First-principles data

Q: What does HSE give for Ta replacing Nb (TaNb) in A15 triniobium tin (substituted fraction x = 1/24) (remark: doubtful: the cells may differ in a second way, such as a distortion that only some of them made, so their differences needn't come from the stated change)?
A: The electronic DOS in a window of about ±0.4 eV centered on the Fermi energy is 0.819 states/eV per atom.

Task: estimate the r²SCAN result for Cd2Hg2S3Se (Pm).
Answer: G_Hill 15.37 GPa, VRH Young's modulus 42.34 GPa, Poisson's ratio (Voigt–Reuss–Hill average) 0.377, longitudinal acoustic velocity (polycrystalline average) 3.530 km/s, polycrystalline shear wave velocity 1.569 km/s and elastic-constant Debye temperature T_D 176.5 K

Q: What does r²SCAN give for monoclinic Pt2BaAsSb (P2_1/m)?
A: The formation energy per atom is -0.92 eV/atom.

Q: What does r²SCAN give for a neutral Pt-on-Si antisite defect (PtSi) (site 2 of 3) in tetragonal SnPt3La2Si4 (P-4m2) (30-site supercell)?
A: The average nearest-neighbor outward relaxation at the defect site is 0.172 Å and the maximum host-atom displacement is 0.174 Å.

Q: What does SevenNet-0 (machine-learned potential) give for rhombohedral Fe2La3Sb3O14 (R-3m)?
A: The compression modulus is 143 GPa.

Task: estimate the r²SCAN result for a (10-10) thin film of SnCo (≈10 Å thick, Sn → Pb substitution at the outermost Sn sites) (remark: doubtful).
Answer: vacuum work function 3.98 eV

Q: What does GGA-PBEsol give for Sc replacing Ti (ScTi) (site 2 of 2) in monoclinic Ti3Sr2O8 (C2/m) (substituted fraction x = 1/6) (remark: doubtful: the moment doesn't fit the electron count, so bands are partly filled on this k-mesh)?
A: The computed largest E_g near the Fermi energy is 2.974 eV and the computed E_LUMO − E_HOMO is 0.000 eV.

Q: What does PET-OMAD-S (machine-learned potential) give for tetragonal Mg4Ca8Sr (I4/mmm)?
A: The G_Hill is 11.08 GPa, the VRH Young's modulus is 28.03 GPa, the elastic constant C11 is 39.34 GPa, the elastic constant C12 is 9.10 GPa, the elastic constant C13 is 11.63 GPa and the elastic constant C33 is 35.90 GPa.